Simulation summary

r2SCAN+rVV10 gives HfPbO<sub>4</sub> (I4<sub>1</sub>/a) a calculated density of 10.46 g/cm³, a formation energy ΔE<sub>cp</sub> relative to the most competing phases of 45 meV per atom and an atomization energy per atom of 5.93 eV per atom.
r2SCAN+rVV10 predicts that Li<sub>2</sub>GeMoO<sub>6</sub> (R3) has a calculated density of 4.60 g/cm³, a formation energy ΔE<sub>cp</sub> relative to the most competing phases of 93 meV per atom and an atomization energy per atom of 5.15 eV per atom.
r2SCAN+rVV10 predicts that ZrPrGe (I4/mmm) has a calculated density of 6.77 g/cm³, a formation energy ΔE<sub>cp</sub> relative to the most competing phases of 22 meV per atom and a density of states at the Fermi level of 0.63 per eV per atom.
r²SCAN predicts that Na<sub>5</sub>K<sub>2</sub>O<sub>2</sub>Cl<sub>3</sub> (I4/mmm) has a calculated density of 2.19 g/cm³, a formation energy ΔE<sub>cp</sub> relative to the most competing phases of 33 meV per atom and an atomization energy per atom of 3.13 eV per atom.
r²SCAN gives Nb<sub>4</sub>TaTe<sub>2</sub>S<sub>2</sub> (Cm) a calculated density of 8.41 g/cm³, a formation energy ΔE<sub>cp</sub> relative to the most competing phases of 55 meV per atom, an atomization energy per atom of 5.59 eV per atom and a density of states at the Fermi level of 0.52 per eV per atom.
r2SCAN+rVV10 gives ordered Cs<sub>0.5</sub>K<sub>0.5</sub>TlCl<sub>2</sub> (I4mm) a calculated density of 5.11 g/cm³, a formation energy ΔE<sub>cp</sub> relative to the most competing phases of 34 meV per atom and an atomization energy per atom of 3.19 eV per atom.
r2SCAN+rVV10 gives ZnBaO<sub>2</sub> (P3<sub>1</sub>21) a calculated density of 5.88 g/cm³, a formation energy ΔE<sub>cp</sub> relative to the most competing phases of 7 meV per atom and an atomization energy per atom of 4.71 eV per atom.
r2SCAN+rVV10 predicts that SnGa<sub>2</sub>O<sub>4</sub>Cl<sub>2</sub> (C2/m) has a calculated density of 4.24 g/cm³, a formation energy ΔE<sub>cp</sub> relative to the most competing phases of 50 meV per atom and an atomization energy per atom of 4.42 eV per atom.